Computed values

Compound  Case  Method  Remark  Result
amorphous In-Zn-O with In:Zn = 2:1  In atom (bonded to 5 O; 3.68 Å from the defect) at interstitial H (charge +1; as a hydroxyl; nearest metals In at 2.6 Å, Zn at 2.6 Å, In at 2.7 Å, In at 2.7 Å and In at 3.0 Å)  HSE06 on r2SCAN geometries  such values missed their lab check, which had only other elements; a learned potential made the glass; includes a lasting rearrangement of the glass  ¹¹⁵In quadrupole coupling C_Q (eQV_zz/h) 197 MHz
amorphous In-Zn oxide (In:Zn = 5:1)  In atom (neighbours O at 2.13, 2.17, 2.20, 2.34 and 2.42 Å; H at 1.80 Å; nearest metal In at 3.23 Å; 1.8 Å from the defect) at an O vacancy holding two H (charge 0; as two H on metals; the missing O was bonded to 3 In; nearest metals In at 2.0 Å, In at 2.3 Å, In at 2.5 Å, Zn at 2.9 Å and In at 3.4 Å)  LAK on r2SCAN geometries  such values missed their lab check, which had only other elements; a learned potential made the glass  ¹¹⁵In quadrupole coupling C_Q (eQV_zz/h) 334 MHz; asymmetry parameter of the nuclear quadrupole interaction 0.49
amorphous In-Ga-Zn oxide (In:Ga:Zn = 10:1:1)  In atom (bonded to 5 O; 3.35 Å from the defect) at an O vacancy holding two H (charge +2; as one H on metal and a hydroxyl; the missing O was bonded to 2 Ga and 1 Zn; nearest metals Ga at 1.8 Å, Zn at 1.9 Å, Ga at 2.8 Å, Ga at 3.2 Å and In at 3.5 Å)  HSE06 on r2SCAN geometries  such values missed their lab check, which had only other elements; a learned potential made the glass  ¹¹⁵In quadrupole coupling C_Q (eQV_zz/h) 273 MHz
amorphous In-Ga-Zn oxide (In:Ga:Zn = 1:1:4)  In atom (bonded to 5 O at 2.08 to 2.25 Å), defect-free, quenched sample 5  HSE06 on r2SCAN geometries  such values missed their lab check, which had only other elements; a learned potential made the glass  ¹¹⁵In quadrupole coupling C_Q (eQV_zz/h) 170 MHz
amorphous In-Ga-Zn-O (In:Ga:Zn = 4:1:1)  In atom (bonded to 5 O; 3.71 Å from the defect) at interstitial H (charge -1; as H on metal; nearest metals Zn at 1.7 Å, In at 1.9 Å, In at 3.1 Å, Zn at 3.2 Å and In at 3.2 Å)  r2SCAN  such values missed their lab check, which had only other elements; a learned potential made the glass; usually not the lowest form at this charge  ¹¹⁵In quadrupole coupling C_Q (eQV_zz/h) -231 MHz; asymmetry parameter of the nuclear quadrupole interaction 0.66
amorphous In-Ga-O with In:Ga = 1:5  In atom (bonded to 6 O; 3.76 Å from the defect) at interstitial H (charge +1; as a hydroxyl; nearest metals Ga at 2.3 Å, Ga at 2.5 Å, In at 2.5 Å, Ga at 2.6 Å and Ga at 3.0 Å)  LAK on r2SCAN geometries  such values missed their lab check, which had only other elements; a learned potential made the glass  ¹¹⁵In quadrupole coupling C_Q (eQV_zz/h) 165 MHz
amorphous In-Ga-Zn oxide (In:Ga:Zn = 2:1:1)  In atom (bonded to 5 O; 3.45 Å from the defect) at an O vacancy with one H 2.9 Å away (charge -1; as H on metal; the missing O was bonded to 2 In, 1 Ga and 1 Zn; the metals nearest to the vacant site are Ga at 1.6 Å, In at 1.9 Å, Zn at 2.3 Å, In at 2.3 Å and Zn at 3.0 Å)  r2SCAN  such values missed their lab check, which had only other elements; a learned potential made the glass; it may ionize in a larger cell; metals trap two of the electrons, and in HSE06 such forms are almost never as stable as charge +1  ¹¹⁵In quadrupole coupling C_Q (eQV_zz/h) 252 MHz; asymmetry parameter of the nuclear quadrupole interaction 0.51
amorphous In-Ga-Zn oxide (In:Ga:Zn = 3:1:2)  In atom (bonded to 6 O; 3.62 Å from the defect) (the higher in coupling of 2 such) at interstitial H (charge -1; as H on metal; nearest metals Ga at 1.7 Å, In at 1.9 Å, In at 2.3 Å, Zn at 3.2 Å and Ga at 3.5 Å)  r2SCAN  such values missed their lab check, which had only other elements; a learned potential made the glass; usually not the lowest form at this charge  ¹¹⁵In quadrupole coupling C_Q (eQV_zz/h) -128 MHz; asymmetry parameter of the nuclear quadrupole interaction 0.11
amorphous In-Zn oxide (In:Zn = 1:1)  In atom (bonded to 5 O at 2.04 to 2.22 Å), defect-free, quenched sample 6  r2SCAN  such values missed their lab check, which had only other elements; a learned potential made the glass  ¹¹⁵In quadrupole coupling C_Q (eQV_zz/h) -272 MHz; asymmetry parameter of the nuclear quadrupole interaction 0.88
amorphous In-Zn-O with In:Zn = 1:2  In atom (bonded to 6 O; to 5 O without the defect; 2.78 Å from the defect) at interstitial H (charge +1; as a hydroxyl; nearest metals Zn at 2.3 Å, In at 2.5 Å, In at 2.6 Å, In at 2.8 Å and In at 2.9 Å)  r2SCAN  such values missed their lab check, which had only other elements; a learned potential made the glass  ¹¹⁵In quadrupole coupling C_Q (eQV_zz/h) -344 MHz; asymmetry parameter of the nuclear quadrupole interaction 0.67
amorphous In-Ga-Zn-O (In:Ga:Zn = 5:1:6)  In atom (bonded to 5 O; 3.51 Å from the defect) at interstitial H (charge -1; as a hydroxyl; nearest metals Zn at 2.5 Å, Zn at 2.6 Å, Ga at 2.7 Å, In at 2.7 Å and In at 2.8 Å)  HSE06 on r2SCAN geometries  such values missed their lab check, which had only other elements; a learned potential made the glass; it may ionize in a larger cell; metals trap two of the electrons, and in HSE06 such forms are almost never as stable as charge +1; includes a lasting rearrangement of the glass  ¹¹⁵In quadrupole coupling C_Q (eQV_zz/h) 235 MHz
amorphous In-Ga-Zn-O (In:Ga:Zn = 1:3:6)  In atom (bonded to 4 O; 2.79 Å from the defect) at interstitial H (charge +1; as a hydroxyl; nearest metals Zn at 2.5 Å, Ga at 2.7 Å, In at 2.8 Å, Zn at 3.0 Å and Zn at 3.1 Å)  LAK on r2SCAN geometries  such values missed their lab check, which had only other elements; a learned potential made the glass  ¹¹⁵In quadrupole coupling C_Q (eQV_zz/h) -146 MHz
amorphous In-Ga-Zn oxide (In:Ga:Zn = 2:1:3)  In atom (bonded to 4 O; to 5 O without the defect; 2.46 Å from the defect) at an O vacancy (charge +2; the missing O was bonded to 2 In and 1 Zn; nearest metals In at 2.3 Å, In at 2.5 Å, Zn at 2.8 Å, Ga at 2.9 Å and Ga at 3.0 Å)  r2SCAN  such values missed their lab check, which had only other elements; a learned potential made the glass  ¹¹⁵In quadrupole coupling C_Q (eQV_zz/h) 244 MHz; asymmetry parameter of the nuclear quadrupole interaction 0.55
amorphous In-Ga-O with In:Ga = 3:1  In atom (bonded to 6 O; 2.63 Å from the defect) at interstitial H (charge +1; as a hydroxyl; nearest metals Ga at 2.4 Å, In at 2.6 Å, In at 2.7 Å, In at 3.4 Å and In at 3.6 Å)  HSE06 on r2SCAN geometries  such values missed their lab check, which had only other elements; a learned potential made the glass; the sign means little, as η is near 1  ¹¹⁵In quadrupole coupling C_Q (eQV_zz/h) 244 MHz
amorphous In-Ga-Zn oxide (In:Ga:Zn = 2:3:1)  In atom (bonded to 5 O at 2.08 to 2.25 Å), defect-free, quenched sample 5  HSE06 on r2SCAN geometries  such values missed their lab check, which had only other elements; a learned potential made the glass  ¹¹⁵In quadrupole coupling C_Q (eQV_zz/h) -272 MHz
amorphous-phase In2O3  In atom (with a share of the trapped electrons; neighbours O at 2.14, 2.18, 2.19 and 2.24 Å; nearest metal In at 3.04 Å; 4.88 Å from the defect) at interstitial H (charge -1; as a hydroxyl; nearest metals In at 2.3 Å, In at 2.7 Å, In at 2.7 Å, In at 2.8 Å and In at 3.1 Å)  HSE06 on r2SCAN geometries  such values missed their lab check, which had only other elements; a learned potential made the glass; it may ionize in a larger cell; metals trap two of the electrons, and in HSE06 such forms are almost never as stable as charge +1; includes a lasting rearrangement of the glass  ¹¹⁵In quadrupole coupling C_Q (eQV_zz/h) 160 MHz; asymmetry parameter of the nuclear quadrupole interaction 0.42